Relaxed structures from a DFT study of the reaction Zr-O + HBr → Zr-Br + H-O of one molecule with one Zr-O bond in amorphous ZrO2

They can include metastable forms, forms that only their symmetry keeps from distorting, and reference structures, such as a clean host or a free molecule. Many lattices were held, and may come from another functional. Learned potentials proposed many of the starting structures, and made any amorphous part.

A cell of the film with the gas or its products, at a minimum along the reaction's path (1 Br, 1 H, 72 O and 36 Zr atoms), relaxed in r2SCAN+rVV10:
110
Lattice="10.782 -0.2417 0.271 -0.2384 11.3992 0.0377 0.2715 0.0354 10.8581" pbc="T T T"
Zr 9.657 2.421 0.27
O 2.554 5.787 0.254
Zr 7.794 9.17 0.298
Zr 0.356 10.722 0.529
Zr 3.792 1.101 0.587
O 3.199 3.055 0.571
O 9.983 6.109 0.868
O 7.532 7.244 0.878
O 5.017 7.699 0.952
O 5.572 4.666 1.065
Zr 0.751 5.072 1.062
O 9.706 9.147 1.165
O 5.56 2.032 1.301
Zr 2.836 7.65 1.349
O 1.618 9.342 1.412
O 6.265 10.559 1.546
O 10.075 3.534 1.986
Zr 7.197 1.071 2.139
O 9.247 1.108 2.129
Zr 6.194 6.304 2.124
O 1.052 0.261 2.227
O 1.092 6.823 2.178
O 3.606 11.157 2.151
Zr 3.912 4.052 2.313
O 3.849 6.164 2.523
O 1.889 4.335 2.749
O 8.118 5.792 2.877
Zr 9.98 7.032 2.981
Br 8.352 9.522 2.999
Zr 5 10.126 3.131
O 3.436 8.635 3.164
O 7.189 2.846 3.279
Zr 1.848 10.155 3.328
O 4.151 2.603 3.591
Zr 8.75 4.051 3.673
O 5.908 7.673 3.678
O 0.227 8.852 3.665
Zr 10.566 0.976 3.842
O 6.367 0.349 3.886
O 5.352 4.913 3.912
H 7.272 9.651 3.98
O 1.548 2.089 4.126
O 10.384 5.42 4.37
Zr 3.99 6.846 4.419
O 10.045 2.755 4.653
Zr 1.159 4.122 4.677
O 3.33 10.875 4.672
Zr 5.657 3.039 4.815
O 8.786 7.419 4.824
O 0.71 11.097 4.854
O 9.231 -0.034 4.951
O 5.763 9.676 5.191
O 2.535 5.804 5.372
Zr 6.949 7.853 5.527
O 8.111 4.423 5.597
Zr 9.929 9.364 5.574
Zr 2.395 1.204 5.739
Zr 7.367 -0.045 5.81
O 3.2 8.319 5.75
O 7.212 1.977 5.899
O 4.407 1.622 6.053
O 2.19 3.267 6.185
O 5.193 6.69 6.222
O 7.956 9.43 6.305
Zr 4.149 10.032 6.402
Zr 9.436 5.852 6.501
O 10.588 7.6 6.543
O 5.426 3.849 6.737
O 10.552 4.064 6.839
O 7.648 6.781 7.069
O 0.95 1.382 7.233
Zr 8.536 2.859 7.233
Zr 3.036 6.839 7.26
O 2.786 11.077 7.447
O 10.306 9.945 7.459
O 5.74 11.282 7.456
O 8.589 0.542 7.604
Zr 6.203 5.449 7.75
Zr 4.934 2.148 7.929
Zr 1.055 3.39 7.965
O 4.327 8.837 8.068
O 8.071 4.564 8.164
O 2.147 5.181 8.153
O 1.816 8.062 8.296
Zr 10.608 8.162 8.498
O 6.998 2.26 8.594
O 3.078 2.689 8.645
O 10.081 6.148 8.595
Zr 10.397 0.159 8.669
O 4.381 6.224 8.709
O 9.911 2.379 8.876
Zr 2.659 9.856 9.098
Zr 7.168 0.18 9.169
O 5.295 3.93 9.274
O 0.609 10.063 9.387
O 6.75 6.384 9.566
Zr 3.363 4.504 9.68
O 8.977 8.148 9.686
O 5.254 1 9.808
Zr 5.325 7.901 9.79
O 6.434 9.575 9.797
O 8.667 10.802 9.991
O 0.914 3.908 10.177
Zr 8.774 6.068 10.163
O 0.273 1.088 10.335
O 3.443 8.512 10.385
O 2.56 11.305 10.514
Zr 6.677 3.227 10.626
O 7.964 1.567 10.913
O 8.473 4.097 10.856

A cell of the film with the gas or its products, at a minimum along the reaction's path (1 Br, 1 H, 72 O and 36 Zr atoms), relaxed in r2SCAN+rVV10:
110
Lattice="10.782 -0.2417 0.271 -0.2384 11.3992 0.0377 0.2715 0.0354 10.8581" pbc="T T T"
O 2.518 5.79 0.232
Zr 7.847 9.207 0.371
Zr 0.347 10.759 0.528
Zr 3.812 1.073 0.62
O 3.203 3.034 0.55
O 9.923 6.11 0.883
O 7.496 7.265 0.864
O 5.529 4.658 1.038
O 4.995 7.716 0.95
Zr 0.714 5.087 1.061
O 9.732 9.176 1.111
O 5.57 2.023 1.312
Zr 2.816 7.664 1.318
O 1.633 9.373 1.38
O 6.344 10.558 1.504
O 10.028 3.529 1.956
Zr 7.21 1.056 2.136
O 9.26 1.058 2.123
Zr 6.145 6.294 2.076
O 1.062 6.853 2.123
O 3.715 11.079 2.137
O 1.107 0.296 2.221
Zr 3.863 4.042 2.282
O 3.793 6.147 2.486
O 1.847 4.317 2.722
O 8.042 5.816 2.893
Zr 9.943 7.066 2.954
O 3.426 8.618 3.15
Zr 5.129 10.014 3.132
Br 8.16 9.348 3.221
O 7.178 2.839 3.285
Zr 1.927 10.181 3.282
O 4.112 2.592 3.567
O 5.788 7.642 3.631
O 0.302 8.833 3.641
Zr 8.737 4.07 3.654
Zr 10.545 0.95 3.837
O 6.367 0.318 3.878
O 5.297 4.912 3.889
O 1.515 2.079 4.138
O 10.387 5.389 4.272
Zr 3.898 6.817 4.39
O 10.004 2.734 4.633
Zr 1.119 4.109 4.66
O 3.372 10.869 4.664
Zr 5.614 3.066 4.785
O 0.763 11.065 4.849
O 8.849 7.3 4.903
O 9.243 -0.047 4.994
O 5.799 9.617 5.225
H 7.967 9.594 5.251
O 2.464 5.797 5.365
Zr 6.901 7.729 5.39
O 8.115 4.451 5.587
Zr 10.115 9.315 5.553
Zr 2.411 1.211 5.733
O 3.163 8.309 5.743
Zr 7.33 0.072 5.804
O 7.194 2.03 5.875
O 4.417 1.648 6.037
O 2.185 3.272 6.169
O 5.173 6.665 6.155
O 8.002 9.393 6.23
Zr 4.155 10.003 6.377
Zr 9.415 5.878 6.518
O 10.671 7.593 6.567
O 5.418 3.865 6.721
O 10.544 4.074 6.814
O 7.594 6.824 7.047
O 0.955 1.378 7.218
Zr 8.54 2.897 7.224
Zr 2.998 6.855 7.268
O 5.985 -0.102 7.403
O 2.815 11.092 7.43
O 10.289 9.938 7.459
O 8.573 0.557 7.584
Zr 6.178 5.466 7.736
Zr 4.93 2.167 7.924
Zr 1.056 3.394 7.944
O 8.072 4.605 8.132
O 2.129 5.189 8.146
O 4.323 8.83 8.052
O 1.811 8.07 8.338
Zr 10.601 8.185 8.535
O 7 2.284 8.577
O 3.069 2.705 8.622
O 10.06 6.171 8.597
Zr 10.39 0.171 8.654
O 4.368 6.239 8.687
O 9.905 2.397 8.846
Zr 2.665 9.885 9.092
Zr 7.171 0.185 9.176
O 5.284 3.942 9.255
O 0.622 10.107 9.37
O 6.726 6.383 9.557
Zr 3.351 4.511 9.672
O 8.952 8.161 9.684
O 5.268 1.039 9.818
Zr 5.345 7.936 9.781
O 6.442 9.598 9.789
O 8.674 10.812 9.968
O 0.892 3.923 10.166
Zr 8.738 6.087 10.158
O 0.271 1.115 10.307
O 3.461 8.542 10.369
O 2.573 11.335 10.503
Zr 6.647 3.207 10.618
O 8.435 4.101 10.824
O 7.964 1.567 10.905
Zr 9.917 2.472 11.098

A cell of the film after the reaction (1 Br, 1 H, 72 O and 36 Zr atoms), relaxed in r2SCAN+rVV10:
110
Lattice="10.782 -0.2417 0.271 -0.2384 11.3992 0.0377 0.2715 0.0354 10.8581" pbc="T T T"
Zr 9.662 2.43 0.271
O 2.54 5.787 0.252
Zr 7.765 9.194 0.34
Zr 0.319 10.726 0.529
Zr 3.802 1.081 0.595
O 3.19 3.039 0.565
O 9.987 6.132 0.685
O 7.628 7.252 0.917
O 5.059 7.711 0.94
O 5.539 4.69 1.026
Zr 0.724 5.1 1.058
O 9.734 9.007 1.155
O 5.567 2.059 1.274
Zr 2.807 7.656 1.338
O 1.623 9.363 1.371
O 6.281 10.606 1.436
O 10.051 3.573 1.983
Zr 7.204 1.092 2.127
O 9.262 1.083 2.127
Zr 6.195 6.289 2.09
O 0.952 6.892 2.085
O 3.675 11.117 2.14
O 1.071 0.276 2.203
Zr 3.885 4.053 2.287
O 3.794 6.162 2.502
Zr 9.796 7.33 2.505
O 1.863 4.349 2.741
O 8.152 5.84 2.856
O 3.429 8.629 3.142
Zr 5.104 10.067 3.12
Br 8.054 9.512 3.234
O 7.226 2.861 3.282
Zr 1.895 10.179 3.287
O 0.176 8.936 3.52
O 4.142 2.621 3.582
O 5.828 7.644 3.634
Zr 8.798 4.106 3.697
O 6.334 0.366 3.864
Zr 10.55 0.926 3.858
O 5.367 4.92 3.857
O 1.532 2.051 4.127
Zr 3.947 6.833 4.4
O 10.403 5.296 4.526
O 10.01 2.688 4.639
Zr 1.135 4.096 4.671
O 3.358 10.86 4.668
Zr 5.669 3.051 4.785
O 8.83 7.397 4.817
O 0.749 11.046 4.852
O 9.261 -0.083 5.058
O 5.799 9.652 5.211
O 2.532 5.777 5.386
Zr 6.94 7.798 5.396
Zr 9.988 9.305 5.472
O 8.079 4.417 5.626
Zr 2.398 1.193 5.744
O 3.193 8.305 5.743
Zr 7.353 -0.013 5.784
O 7.208 1.968 5.896
O 4.407 1.632 6.041
O 2.166 3.243 6.195
O 5.211 6.682 6.159
Zr 9.492 5.872 6.396
Zr 4.16 10.018 6.386
O 10.667 7.628 6.501
O 7.897 9.366 6.519
O 5.432 3.85 6.717
O 10.5 4.003 6.878
O 7.651 6.774 6.996
O 0.944 1.352 7.244
Zr 8.525 2.884 7.256
Zr 3.006 6.833 7.254
O 10.232 9.925 7.439
O 2.803 11.082 7.445
O 5.751 11.272 7.441
H 8.05 9.179 7.461
O 8.56 0.525 7.632
Zr 6.199 5.46 7.709
Zr 4.92 2.147 7.921
Zr 1.037 3.37 7.969
O 4.314 8.842 8.068
O 8.02 4.559 8.248
O 2.126 5.174 8.155
O 1.819 8.072 8.312
O 10.082 6.164 8.506
Zr 10.615 8.174 8.481
O 6.969 2.247 8.6
O 3.07 2.684 8.644
Zr 10.381 0.146 8.661
O 4.374 6.225 8.673
O 9.889 2.365 8.888
Zr 2.656 9.882 9.101
Zr 7.151 0.185 9.194
O 5.279 3.933 9.257
O 0.597 10.077 9.374
O 6.731 6.418 9.547
O 8.932 8.169 9.62
Zr 3.351 4.494 9.675
O 6.471 9.543 9.74
O 5.216 0.942 9.788
Zr 5.305 7.909 9.763
Zr 8.748 6.059 10.028
O 8.672 10.799 10.045
O 0.902 3.904 10.181
O 0.268 1.09 10.332
O 3.448 8.53 10.393
O 2.519 11.32 10.529
Zr 6.692 3.263 10.604
O 7.971 1.597 10.906
O 8.471 4.13 10.871
